First-principles data

According to rev-vdW-DF2, PbGe2C (P3m1, No. 156) (P = 2 GPa) has a density of states within about 0.2 eV of the Fermi level of 0.469 states/eV per atom and a mean Fermi velocity of 7.079 10⁵ m/s.
According to r2SCAN+rVV10, NbPtS2Se2 (P2/m, No. 10) has a density of states within about 0.2 eV of the Fermi level of 0.629 states/eV per atom.
At the DFT-PBEsol level, Ti2TaNbN4 (titanium tantalum niobium nitride) (Pmm2, No. 25) shows a density of states within about 0.2 eV of the Fermi level of 0.389 states/eV per atom.
According to optB86b-vdW, GaBNSb (R3m) has a density of states within about 0.2 eV of the Fermi level of 0.130 states/eV per atom.
At the DFT-PBEsol level, ordered In0.25Al0.75 (P-6m2, No. 187) (lattice fixed to that of CdAl3) (remark: doubtful) shows a density of states within about 0.2 eV of the Fermi level of 0.415 states/eV per atom and a mean Fermi velocity of 12.00 10⁵ m/s.
According to DFT-PBEsol, TaNbN (Cm) (+1.6% biaxial strain in the (001) plane) has a density of states within about 0.2 eV of the Fermi level of 0.387 states/eV per atom, an energy relative to the unstrained cell of 8.738 meV/atom and a mean in-plane stress, positive in tension of 7.020 GPa.
According to DFT-PBE, PbCaVO4 (lead calcium vanadium oxide) (I4mm, No. 107) has a density of states within about 0.2 eV of the Fermi level of 0.274 states/eV per atom, a spin polarisation near the Fermi level of 83.32 % and a largest spin moment on one atom of 0.849 μB.
According to optB88-vdW, CuBiH4 (Cmmm) (at 4 GPa) has a density of states within about 0.2 eV of the Fermi level of 0.232 states/eV per atom.
At the DFT-PBEsol level, ZrN (zirconium mononitride) (Fm-3m, No. 225) (lattice fixed to that of TiN) shows a density of states within about 0.2 eV of the Fermi level of 0.256 states/eV per atom and a mean Fermi velocity of 12.28 10⁵ m/s.
At the DFT-r2SCAN level, Ni2Pt2GeSi3 (Pm, No. 6) (+1.6% strain applied along the [010] axis) (remark: doubtful: the k-mesh, or the interpolation on it, may be too coarse) shows a density of states within about 0.2 eV of the Fermi level of 0.271 states/eV per atom.
At the SCAN level, Ga2SeTe2 (R3m) (on the lattice of Sb2SeTe2) shows a density of states within about 0.2 eV of the Fermi level of 0.509 states/eV per atom.
According to DFT-PBEsol, VMoN2 (vanadium molybdenum nitride) (P-3m1, No. 164) (+1% strain applied along the [0001] axis) has a density of states within about 0.2 eV of the Fermi level of 0.471 states/eV per atom, a mean Fermi velocity of 5.009 10⁵ m/s, an energy relative to the unstrained cell of 2.064 meV/atom and a uniaxial stress, positive in tension of 7.451 GPa.